Relaxed structures from a DFT study of these cases:
- an N vacancy with added H near the interface of Al2SiO5 on GaN(0001)
- an N vacancy near the interface of Al2SiO5 on GaN(0001)

They can include metastable forms and reference structures, such as a clean host or a free molecule. Learned potentials proposed many of the starting structures, and made any amorphous part.

A periodic cell (Al30Ga75H5N74O76Si15, charge -1, net moment 1 μB), relaxed in r2SCAN:
275
Lattice="11.4785 0 0 -0.4415 11.47 0 0.5053 -0.5656 23.5528" pbc="T T T"
N 3.595 0.945 0.047
N 4.922 6.327 0.027
N 0.479 1.652 0.066
N 2.669 4.002 0.138
N 8.075 5.557 0.091
N 7.263 8.606 0.075
N 9.405 10.85 0.066
Ga 1.015 7.929 0.234
Ga 8.482 0.701 0.506
Ga 5.391 1.515 0.504
Ga 7.575 3.74 0.565
Ga 4.484 4.544 0.614
Ga 9.902 6.018 0.61
Ga 6.686 6.826 0.643
Ga 5.875 9.843 0.593
Ga 2.811 10.56 0.62
Ga 2.245 2.215 0.701
Ga 10.701 2.999 0.662
Ga 3.558 7.569 0.693
Ga 9.036 9.026 0.695
Ga -0.288 11.326 0.7
Ga 1.412 5.375 0.753
N 8.495 0.665 2.486
N 5.417 1.437 2.487
N 7.615 3.726 2.531
N 2.314 2.172 2.629
N 10.707 2.954 2.608
N 4.529 4.486 2.586
N 9.849 6.016 2.575
N 6.749 6.792 2.6
N 0.609 8.288 2.558
N 8.986 9.069 2.621
N 5.874 9.872 2.551
N 2.783 10.603 2.57
N -0.313 11.35 2.62
N 1.442 5.232 2.714
N 3.686 7.555 2.677
Ga 6.739 0.178 3.175
Ga 3.659 0.906 3.201
Ga 0.55 1.669 3.248
Ga 8.929 2.447 3.175
Ga 5.852 3.217 3.176
Ga 2.774 3.966 3.24
Ga 11.151 4.741 3.248
Ga 8.079 5.517 3.186
Ga 4.987 6.267 3.224
Ga 1.893 7.053 3.24
Ga 10.356 7.801 3.193
Ga 7.198 8.577 3.199
Ga 4.109 9.34 3.222
Ga 1.019 10.036 3.196
Ga 9.385 10.864 3.207
N 6.742 0.169 5.142
N 8.941 2.444 5.139
N 5.856 3.211 5.14
N 3.652 0.914 5.167
N 0.556 1.674 5.203
N 2.773 3.96 5.201
N 11.15 4.736 5.198
N 8.069 5.508 5.153
N 4.98 6.264 5.181
N 1.893 7.042 5.216
N 10.289 7.81 5.178
N 7.181 8.58 5.163
N 4.097 9.348 5.184
N 1.01 10.103 5.181
N 9.386 10.871 5.164
Ga 11.597 -0.117 5.82
Ga 8.507 0.669 5.79
Ga 5.411 1.437 5.783
Ga 2.328 2.184 5.822
Ga 10.704 2.953 5.795
Ga 7.62 3.721 5.769
Ga 4.536 4.487 5.796
Ga 1.451 5.253 5.796
Ga 9.836 6.028 5.782
Ga 6.738 6.787 5.779
Ga 3.663 7.551 5.8
Ga 0.576 8.324 5.819
Ga 8.954 9.078 5.785
Ga 5.857 9.853 5.798
Ga 2.765 10.603 5.824
N 8.512 0.671 7.747
N 5.396 1.445 7.736
N 7.616 3.718 7.73
N 9.843 6.026 7.734
N 6.724 6.787 7.736
N 11.579 -0.114 7.8
N 2.317 2.183 7.797
N 10.709 2.957 7.752
N 4.521 4.494 7.75
N 1.449 5.257 7.756
N 3.663 7.55 7.756
N 0.581 8.345 7.79
N 8.946 9.081 7.752
N 5.846 9.856 7.757
N 2.759 10.601 7.799
Ga 6.733 0.183 8.348
Ga 8.066 5.52 8.313
Ga 3.654 0.906 8.414
Ga 0.534 1.675 8.397
Ga 8.948 2.456 8.375
Ga 5.838 3.23 8.367
Ga 2.764 3.988 8.392
Ga 11.165 4.745 8.355
Ga 4.96 6.27 8.402
Ga 1.904 7.044 8.385
Ga 10.289 7.813 8.364
Ga 7.174 8.569 8.367
Ga 4.085 9.314 8.425
Ga 9.362 10.852 8.426
Ga 1.001 10.121 8.473
N 8.079 5.537 10.244
N 6.721 0.217 10.276
N 8.954 2.477 10.341
N 5.824 3.249 10.316
N 11.173 4.743 10.314
N 1.907 7.042 10.327
N 10.314 7.803 10.309
N 7.155 8.56 10.312
N 3.647 0.903 10.388
N 0.508 1.676 10.368
N 2.75 3.991 10.365
N 4.948 6.248 10.366
N 4.081 9.288 10.384
N 9.313 10.846 10.415
N 0.986 10.157 10.502
Ga 5.41 1.453 10.942
Ga 2.295 2.192 10.881
Ga 7.605 3.782 10.852
Ga 9.837 6.03 10.851
Ga 6.724 6.771 10.889
Ga 0.591 8.307 10.943
Ga 5.854 9.874 10.899
Ga 8.445 0.704 10.975
Ga 10.704 2.994 10.969
Ga 4.51 4.495 11.036
Ga 1.442 5.287 10.951
Ga 8.919 9.007 11.017
Ga 11.489 -0.079 11.056
Ga 3.65 7.513 11.111
Ga 2.825 10.58 11.111
H 9.03 8.646 12.498
O 6.011 10.344 12.61
O 2.23 2.096 12.747
O 7.563 3.834 12.7
O 9.786 5.673 12.704
O 6.835 6.418 12.683
O 8.339 1.095 12.848
O 5.448 1.812 12.803
O 0.956 8.152 12.764
O 11.073 0.37 12.912
O 11.091 3.153 12.881
O 4.168 4.161 12.909
O 1.188 5.444 12.857
O 3.57 7.082 12.896
O 3.326 10.45 12.877
Al 7.099 2.271 13.418
Al 0.609 1.776 13.499
Al 11.139 4.829 13.471
Al 8.178 5.438 13.497
Al 3.861 2.247 13.601
Al 2.139 6.667 13.774
Al 9.495 0.201 13.908
O 8.135 10.105 14.011
Si 6.448 10.089 14.101
Si 0.548 8.819 14.183
Al 6.349 7.057 14.287
Si 4.275 4.773 14.435
O 1.336 10.206 14.4
Si 2.873 10.804 14.364
O 10.492 8.891 14.485
O 3.442 0.904 14.645
O 8.124 7.058 14.621
O 5.936 8.663 14.639
O 5.55 5.613 14.845
O 8.687 4.497 14.889
Al 8.829 8.654 14.858
O 7.057 2.428 15.087
O 4.074 3.264 15.133
O 2.937 5.514 15.076
O 1.145 7.541 15.089
O 6.47 -0.267 15.162
O 0.758 1.717 15.172
O 11.158 5.24 15.244
O 9.69 0.763 15.497
O 3.548 10.281 15.824
Si 9.726 4.752 16.016
Al 11.531 6.737 16.416
O 8.627 9.29 16.418
Al 1.012 0.8 16.549
Si 6.615 2.452 16.583
Al 5.611 -0.357 16.655
Al 3.572 2.396 16.736
O 5.25 1.525 16.83
O 10.079 3.348 16.798
O 0.721 10.555 16.802
O 1.761 3.486 16.897
Al 2.763 5.015 16.916
Al 9.441 1.402 17.041
O 9.685 6.106 16.951
O 6.542 3.899 17.238
O 2.639 0.964 17.287
O 1.442 6.145 17.365
O 11.154 8.127 17.41
Al 2.643 10.65 17.358
O 7.701 1.594 17.518
Al 11.697 3.222 17.636
O 3.897 6.616 17.612
O 3.956 3.878 17.756
O 6.7 6.753 17.767
Si 8.136 9.721 17.841
O 6.519 10.147 17.772
O 11.296 1.387 17.858
Si 0.365 9.434 17.93
O 2.015 9.07 18.125
O 4.188 10.814 18.205
O 9.335 -0.259 18.265
Al 8.423 6.721 18.257
Al 2.402 7.329 18.28
Si 5.292 6.899 18.518
Al 5.5 4.095 18.622
O 8.435 8.445 18.801
O 11.3 4.09 19.07
O 4.94 8.315 19.24
Al 5.414 10.069 19.22
O 11.247 10.235 19.158
Al 10.738 0.183 19.256
O 9.166 2.525 19.32
O 8.818 5.284 19.265
Al 7.525 1.759 19.398
Si 9.769 4.058 19.622
O 5.274 5.607 19.57
O 6.176 2.845 19.656
O 2.126 7.116 19.936
O 7.048 0.121 19.997
H 2.595 8.445 20.41
O 10.682 0.923 20.909
O 2.87 9.143 21.109
O 5.309 10.035 21.085
O 10.118 3.753 21.245
O 11.536 5.982 21.189
O 1.709 -0.335 21.263
O 7.685 2.068 21.322
O 1.421 2.635 21.318
O 9.33 7.357 21.288
O 7.987 9.849 21.323
O 4.578 2.786 21.423
O 2.252 4.863 21.371
O 6.294 7.514 21.384
O 0.156 8.695 21.352
Si 6.231 3.009 21.525
O 6.672 4.557 21.51
Si 2.257 6.524 21.474
Si 6.724 10.815 21.49
Al 9.44 2.127 21.599
Al 0.423 4.279 21.606
Al 5.572 5.9 21.58
O 3.947 6.758 21.594
Al 4.656 8.446 21.633
Al 7.888 8.147 21.739
Al 0.842 1.049 21.765
Al 3.012 3.338 21.846
Si 10.841 7.306 21.791
Si 1.414 9.632 21.808
H 4.039 0.379 22.58
H 8.536 5.013 22.623
H 9.914 10.213 22.599
N 7.186 -0.316 23.251
N 6.307 2.722 23.419
N 9.466 1.919 23.465
N 11.685 4.159 23.521
N 10.885 7.234 23.54
N 4.648 8.781 23.516
N 1.553 9.549 23.519

A periodic cell (Al30Ga75H5N74O76Si15, charge -1, net moment 1 μB), relaxed in r2SCAN:
275
Lattice="11.4785 0 0 -0.4415 11.47 0 0.5053 -0.5656 23.5528" pbc="T T T"
N 3.581 0.927 0.037
N 4.91 6.314 0.002
N 0.478 1.63 0.059
N 8.063 5.54 0.095
N 7.239 8.593 0.069
N 9.39 10.832 0.059
N 2.657 3.986 0.168
Ga 0.947 7.959 0.344
Ga 8.468 0.678 0.506
Ga 5.379 1.503 0.487
Ga 7.567 3.724 0.569
Ga 4.477 4.532 0.603
Ga 9.881 6.001 0.622
Ga 6.672 6.813 0.636
Ga 5.854 9.829 0.587
Ga 2.788 10.535 0.603
Ga 2.236 2.194 0.704
Ga 10.701 2.97 0.671
Ga 3.558 7.554 0.695
Ga 9.01 9.012 0.685
Ga -0.293 11.295 0.679
Ga 1.392 5.372 0.769
N 8.486 0.651 2.486
N 5.409 1.429 2.476
N 7.609 3.714 2.534
N 0.604 8.275 2.545
N 5.866 9.862 2.549
N 2.307 2.157 2.633
N 10.703 2.94 2.615
N 4.526 4.477 2.58
N 9.841 6.005 2.583
N 6.739 6.781 2.595
N 8.977 9.057 2.614
N 2.775 10.591 2.563
N -0.322 11.337 2.61
N 1.434 5.22 2.729
N 3.68 7.543 2.676
Ga 6.729 0.169 3.171
Ga 3.654 0.892 3.196
Ga 0.544 1.651 3.248
Ga 8.923 2.433 3.175
Ga 5.844 3.206 3.174
Ga 2.77 3.952 3.236
Ga 8.067 5.506 3.187
Ga 4.981 6.256 3.225
Ga 1.891 7.038 3.247
Ga 10.342 7.79 3.192
Ga 7.187 8.568 3.195
Ga 4.102 9.332 3.218
Ga 1.012 10.033 3.192
Ga 9.378 10.853 3.201
Ga 11.142 4.727 3.255
N 6.736 0.163 5.139
N 8.937 2.437 5.139
N 5.852 3.204 5.139
N 3.648 0.906 5.165
N 0.552 1.665 5.204
N 2.771 3.952 5.2
N 11.144 4.728 5.203
N 8.063 5.502 5.154
N 4.975 6.257 5.182
N 1.887 7.038 5.217
N 10.287 7.805 5.174
N 7.176 8.574 5.16
N 4.092 9.342 5.182
N 1.004 10.095 5.177
N 9.382 10.865 5.161
Ga 11.592 -0.124 5.821
Ga 8.502 0.662 5.789
Ga 5.406 1.43 5.783
Ga 2.325 2.176 5.821
Ga 10.699 2.945 5.797
Ga 7.616 3.714 5.769
Ga 4.532 4.48 5.797
Ga 1.447 5.246 5.795
Ga 9.832 6.023 5.782
Ga 6.733 6.782 5.78
Ga 3.66 7.546 5.8
Ga 0.571 8.319 5.822
Ga 8.949 9.073 5.784
Ga 5.853 9.848 5.796
Ga 2.761 10.597 5.822
N 8.51 0.669 7.747
N 5.394 1.443 7.737
N 7.615 3.716 7.731
N 9.842 6.026 7.734
N 6.722 6.786 7.735
N 11.576 -0.116 7.8
N 2.314 2.181 7.797
N 10.707 2.954 7.754
N 4.519 4.492 7.75
N 1.448 5.256 7.755
N 3.661 7.55 7.756
N 0.578 8.344 7.791
N 8.944 9.08 7.751
N 5.844 9.855 7.756
N 2.756 10.6 7.798
Ga 8.065 5.519 8.312
Ga 6.731 0.181 8.351
Ga 3.652 0.904 8.415
Ga 0.532 1.673 8.399
Ga 8.946 2.454 8.378
Ga 5.837 3.228 8.367
Ga 2.762 3.986 8.39
Ga 11.163 4.744 8.354
Ga 4.959 6.269 8.401
Ga 1.901 7.044 8.385
Ga 10.286 7.813 8.366
Ga 7.172 8.569 8.367
Ga 4.083 9.314 8.426
Ga 9.36 10.851 8.428
Ga 0.999 10.121 8.476
N 8.08 5.54 10.243
N 6.722 0.22 10.279
N 8.954 2.479 10.345
N 5.825 3.252 10.315
N 11.174 4.746 10.313
N 1.907 7.048 10.327
N 10.314 7.808 10.311
N 7.156 8.564 10.312
N 3.647 0.906 10.389
N 0.508 1.679 10.371
N 2.75 3.994 10.364
N 4.949 6.252 10.364
N 4.082 9.294 10.385
N 9.313 10.85 10.418
N 0.985 10.162 10.505
Ga 9.838 6.033 10.848
Ga 5.411 1.456 10.943
Ga 2.295 2.196 10.883
Ga 7.606 3.786 10.853
Ga 1.444 5.292 10.95
Ga 6.725 6.774 10.888
Ga 0.591 8.312 10.945
Ga 5.855 9.877 10.903
Ga 8.446 0.707 10.983
Ga 10.705 2.998 10.973
Ga 4.511 4.498 11.032
Ga 8.919 9.011 11.021
Ga 11.487 -0.074 11.063
Ga 3.652 7.518 11.108
Ga 2.825 10.585 11.116
H 9.031 8.661 12.504
O 6.021 10.343 12.614
O 2.233 2.105 12.749
O 7.569 3.847 12.701
O 9.794 5.685 12.702
O 6.845 6.433 12.684
O 5.451 1.822 12.802
O 0.959 8.171 12.768
O 11.071 0.383 12.92
O 8.341 1.105 12.856
O 11.099 3.166 12.885
O 4.173 4.173 12.904
O 1.194 5.462 12.854
O 3.576 7.098 12.894
O 3.33 10.462 12.883
Al 7.101 2.284 13.418
Al 0.613 1.786 13.504
Al 11.149 4.844 13.471
Al 8.188 5.452 13.496
Al 3.866 2.262 13.6
Al 2.145 6.687 13.772
Al 9.495 0.219 13.93
O 8.14 10.118 14.027
Si 6.453 10.097 14.108
Si 0.553 8.842 14.186
Al 6.359 7.069 14.289
Si 4.28 4.79 14.428
O 1.331 10.238 14.398
Si 2.875 10.822 14.369
O 10.499 8.904 14.499
O 3.451 0.92 14.649
O 8.133 7.072 14.624
O 5.941 8.672 14.651
O 5.558 5.624 14.842
O 8.711 4.516 14.886
Al 8.836 8.667 14.873
O 7.054 2.449 15.085
O 4.076 3.283 15.13
O 2.946 5.536 15.068
O 1.163 7.572 15.093
O 6.469 -0.258 15.166
O 0.763 1.714 15.177
O 11.187 5.263 15.243
O 9.692 0.779 15.522
O 3.542 10.291 15.83
Si 9.754 4.772 16.01
Al 0.091 6.762 16.425
O 8.64 9.303 16.434
Al 0.998 0.774 16.542
Si 6.603 2.454 16.579
Al 5.612 -0.339 16.66
Al 3.553 2.407 16.722
O 5.234 1.535 16.818
O 10.101 3.359 16.776
O 0.742 10.532 16.818
O 1.771 3.519 16.866
Al 2.785 5.038 16.915
O 9.717 6.121 16.951
Al 9.435 1.439 17.066
O 6.533 3.897 17.245
O 2.623 0.974 17.282
O 1.503 6.214 17.371
Al 2.642 10.668 17.368
O 7.677 1.579 17.508
O 11.169 8.122 17.455
Al 0.238 3.217 17.605
O 3.946 6.577 17.585
O 6.754 6.764 17.742
O 3.946 3.868 17.771
O 6.521 10.14 17.788
O 11.309 1.388 17.852
Si 8.144 9.728 17.858
Si 0.381 9.431 17.967
O 2.036 9.082 18.179
O 4.19 10.833 18.203
O 9.33 -0.249 18.285
Al 8.466 6.728 18.263
Al 2.531 7.389 18.291
Si 5.346 6.878 18.483
Al 5.491 4.067 18.629
O 8.455 8.45 18.812
O 11.328 4.103 19.034
O 9.195 2.517 19.222
O 4.88 8.29 19.15
Al 5.388 10.041 19.206
O 11.252 10.252 19.171
Al 10.739 0.196 19.259
O 8.853 5.276 19.255
Al 7.549 1.758 19.396
O 5.324 5.599 19.543
Si 9.796 4.039 19.596
O 6.191 2.833 19.666
H 1.073 6.362 19.793
O 1.953 6.799 19.863
O 7.049 0.141 20.014
O 10.705 0.922 20.915
O 11.431 5.946 21.139
O 5.305 10.015 21.051
O 10.14 3.704 21.213
O 2.881 9.002 21.186
O 1.74 -0.385 21.279
O 7.736 2.11 21.3
O 1.443 2.636 21.327
O 9.301 7.367 21.294
O 6.265 7.534 21.349
O 0.163 8.65 21.333
O 7.982 9.848 21.321
O 4.593 2.96 21.41
Si 6.265 3.05 21.509
O 6.742 4.589 21.5
O 2.201 4.911 21.517
O 3.961 6.719 21.499
Si 6.712 10.803 21.477
Al 9.469 2.103 21.639
Al 0.409 4.274 21.649
Al 5.597 5.901 21.551
Si 2.311 6.598 21.587
Al 4.563 8.464 21.615
Al 7.855 8.149 21.731
Al 0.887 1.02 21.751
Si 10.813 7.298 21.788
Si 1.485 9.548 21.766
Al 3.005 3.378 21.878
H 4.008 0.344 22.571
H 8.518 4.997 22.627
H 9.901 10.197 22.593
N 7.17 -0.328 23.241
N 6.306 2.712 23.397
N 9.462 1.899 23.489
N 11.662 4.141 23.542
N 10.858 7.213 23.539
N 4.636 8.758 23.518
N 1.527 9.493 23.523

A periodic cell (Al30Ga75H5N74O76Si15, charge -1, net moment 1 μB), relaxed in r2SCAN:
275
Lattice="11.4785 0 0 -0.4415 11.47 0 0.5053 -0.5656 23.5528" pbc="T T T"
N 3.583 0.932 0.038
N 4.914 6.328 0.002
N 10.329 7.806 0.014
N 0.471 1.634 0.071
N 8.058 5.553 0.106
N 7.251 8.606 0.079
N 9.392 10.848 0.075
N 2.652 3.992 0.164
Ga 0.987 7.964 0.306
Ga 8.471 0.699 0.507
Ga 5.38 1.508 0.488
Ga 7.564 3.732 0.567
Ga 4.47 4.541 0.605
Ga 9.878 6.014 0.63
Ga 5.863 9.839 0.594
Ga 2.793 10.541 0.608
Ga 2.234 2.198 0.705
Ga 10.689 2.976 0.673
Ga 6.675 6.83 0.654
Ga 3.543 7.558 0.701
Ga 9.003 9.038 0.721
Ga -0.29 11.3 0.693
Ga 1.387 5.375 0.76
N 8.486 0.662 2.489
N 5.409 1.434 2.477
N 7.607 3.721 2.533
N 2.307 2.163 2.633
N 10.699 2.946 2.616
N 4.523 4.486 2.58
N 9.839 6.012 2.588
N 6.738 6.79 2.605
N 0.604 8.28 2.55
N 8.974 9.068 2.639
N 5.868 9.869 2.555
N 2.776 10.596 2.568
N -0.321 11.342 2.622
N 1.433 5.228 2.72
N 3.679 7.547 2.677
Ga 6.73 0.177 3.175
Ga 3.654 0.897 3.198
Ga 8.92 2.442 3.18
Ga 5.842 3.212 3.173
Ga 2.767 3.959 3.236
Ga 8.067 5.511 3.192
Ga 4.978 6.261 3.231
Ga 1.888 7.044 3.249
Ga 10.347 7.798 3.199
Ga 7.185 8.576 3.211
Ga 4.102 9.336 3.22
Ga 1.013 10.034 3.196
Ga 9.378 10.866 3.213
Ga 0.543 1.658 3.25
Ga 11.142 4.734 3.254
N 6.735 0.166 5.142
N 8.935 2.441 5.143
N 5.85 3.207 5.138
N 3.647 0.909 5.166
N 0.551 1.669 5.205
N 2.769 3.955 5.198
N 11.144 4.731 5.202
N 8.062 5.505 5.156
N 4.973 6.259 5.185
N 1.887 7.039 5.219
N 10.286 7.807 5.179
N 7.174 8.576 5.17
N 4.092 9.343 5.183
N 1.004 10.097 5.18
N 9.38 10.87 5.169
Ga 11.592 -0.121 5.823
Ga 8.5 0.666 5.794
Ga 5.405 1.433 5.784
Ga 2.324 2.179 5.821
Ga 10.699 2.948 5.798
Ga 7.613 3.717 5.772
Ga 4.53 4.482 5.798
Ga 1.446 5.248 5.797
Ga 9.831 6.024 5.784
Ga 6.731 6.783 5.785
Ga 3.659 7.548 5.803
Ga 0.571 8.321 5.824
Ga 8.948 9.075 5.788
Ga 5.85 9.851 5.8
Ga 2.76 10.599 5.824
N 5.393 1.443 7.737
N 7.613 3.715 7.732
N 9.84 6.024 7.735
N 6.72 6.784 7.738
N 11.576 -0.117 7.801
N 8.508 0.668 7.75
N 2.314 2.18 7.796
N 10.706 2.954 7.753
N 4.517 4.491 7.751
N 1.446 5.254 7.756
N 3.66 7.548 7.757
N 0.578 8.342 7.792
N 8.943 9.078 7.754
N 5.842 9.854 7.759
N 2.756 10.599 7.798
Ga 8.063 5.517 8.315
Ga 6.729 0.18 8.351
Ga 3.651 0.903 8.415
Ga 0.532 1.673 8.398
Ga 8.945 2.454 8.378
Ga 5.835 3.227 8.37
Ga 2.761 3.984 8.393
Ga 11.162 4.742 8.355
Ga 4.957 6.266 8.404
Ga 1.901 7.041 8.385
Ga 10.285 7.81 8.366
Ga 7.17 8.567 8.368
Ga 4.081 9.312 8.428
Ga 9.359 10.849 8.428
Ga 0.999 10.12 8.474
N 8.078 5.535 10.245
N 6.719 0.214 10.277
N 8.953 2.475 10.343
N 5.823 3.247 10.317
N 11.173 4.741 10.313
N 1.906 7.041 10.324
N 10.312 7.801 10.309
N 7.153 8.557 10.312
N 3.646 0.901 10.389
N 0.508 1.674 10.368
N 2.749 3.989 10.365
N 4.947 6.246 10.366
N 4.078 9.288 10.385
N 9.313 10.843 10.416
N 0.985 10.158 10.5
Ga 5.409 1.45 10.944
Ga 2.294 2.19 10.884
Ga 7.605 3.78 10.854
Ga 1.442 5.287 10.948
Ga 9.837 6.027 10.85
Ga 6.723 6.768 10.892
Ga 0.59 8.307 10.939
Ga 5.852 9.871 10.9
Ga 8.444 0.701 10.975
Ga 10.704 2.991 10.972
Ga 4.509 4.493 11.037
Ga 8.917 9.004 11.018
Ga 11.489 -0.08 11.057
Ga 3.648 7.512 11.11
Ga 2.823 10.579 11.117
H 9.024 8.641 12.498
O 6.01 10.336 12.611
O 2.234 2.091 12.749
O 7.567 3.832 12.702
O 9.79 5.669 12.702
O 6.84 6.415 12.685
O 8.341 1.092 12.845
O 5.452 1.809 12.804
O 1.191 5.45 12.85
O 0.962 8.168 12.755
O 11.077 0.37 12.912
O 11.098 3.151 12.881
O 4.172 4.158 12.907
O 3.574 7.084 12.893
O 3.324 10.454 12.884
Al 7.103 2.268 13.417
Al 0.614 1.773 13.505
Al 11.147 4.828 13.467
Al 8.185 5.435 13.499
Al 3.866 2.245 13.603
Al 2.146 6.667 13.773
Al 9.498 0.198 13.905
O 8.136 10.105 14.011
Si 6.449 10.086 14.102
Si 0.552 8.828 14.175
Al 6.358 7.054 14.293
Si 4.279 4.772 14.432
O 1.335 10.216 14.408
Si 2.874 10.807 14.374
O 10.495 8.899 14.473
O 8.134 7.056 14.618
O 5.943 8.659 14.645
O 3.45 0.906 14.653
O 5.556 5.609 14.844
O 8.704 4.495 14.889
Al 8.836 8.654 14.854
O 7.07 2.426 15.086
O 4.082 3.264 15.133
O 2.941 5.512 15.066
O 1.149 7.55 15.075
O 6.468 -0.267 15.158
O 0.768 1.712 15.178
O 11.177 5.24 15.236
O 9.696 0.769 15.49
O 3.548 10.281 15.834
Si 9.749 4.755 16.011
Al 11.55 6.752 16.409
O 8.637 9.286 16.416
Al 1.03 0.807 16.56
Si 6.63 2.45 16.581
Al 5.614 -0.354 16.656
Al 3.584 2.399 16.736
O 5.265 1.527 16.832
O 10.095 3.36 16.812
O 0.741 10.561 16.826
O 1.765 3.5 16.905
Al 2.772 5.031 16.917
O 9.71 6.116 16.938
Al 9.456 1.395 17.039
O 6.554 3.896 17.239
O 2.654 0.973 17.297
O 1.464 6.176 17.343
O 11.155 8.138 17.404
Al 2.649 10.649 17.377
O 7.72 1.601 17.521
O 3.917 6.608 17.574
Al 11.709 3.233 17.653
O 6.747 6.765 17.67
O 3.963 3.877 17.757
Si 8.145 9.728 17.835
O 6.531 10.161 17.765
O 11.306 1.394 17.866
Si 0.375 9.432 17.945
Al 8.449 6.739 18.223
O 2.019 9.067 18.154
O 4.2 10.818 18.208
O 9.35 -0.253 18.253
Al 2.436 7.342 18.301
Si 5.344 6.896 18.428
Al 5.506 4.082 18.615
O 8.438 8.453 18.8
O 11.311 4.098 19.095
O 8.837 5.305 19.248
O 4.974 8.295 19.159
Al 5.417 10.041 19.206
O 11.239 10.227 19.167
Al 10.745 0.181 19.26
O 9.171 2.537 19.334
Al 7.536 1.758 19.399
O 5.346 5.623 19.51
Si 9.767 4.069 19.616
O 6.181 2.837 19.662
O 2.165 6.848 19.886
O 7.089 0.124 19.996
H 3.731 6.65 20.516
O 10.688 0.929 20.91
O 5.35 10.02 21.059
O 11.581 6.032 21.236
O 2.937 9.105 21.231
O 1.719 -0.373 21.275
O 7.69 2.076 21.326
O 1.424 2.61 21.333
O 10.107 3.779 21.252
O 9.313 7.336 21.283
O 8.029 9.862 21.338
O 4.584 2.954 21.411
Si 1.85 6.515 21.447
O 6.3 7.545 21.378
O 0.169 8.682 21.351
Si 6.251 3.04 21.516
O 6.764 4.57 21.492
O 2.156 4.868 21.497
O 4.01 6.69 21.457
Si 6.747 10.811 21.479
Al 9.442 2.13 21.597
Al 0.394 4.212 21.643
Al 5.676 5.91 21.59
Al 4.571 8.499 21.643
Al 7.884 8.163 21.741
Al 0.857 1.008 21.768
Si 10.796 7.365 21.838
Si 1.514 9.576 21.778
Al 2.994 3.368 21.875
H 4.011 0.342 22.572
H 8.517 5.008 22.638
H 9.899 10.209 22.609
N 7.18 -0.322 23.245
N 6.296 2.724 23.406
N 9.458 1.917 23.465
N 11.654 4.146 23.541
N 4.646 8.758 23.533
N 1.531 9.508 23.534
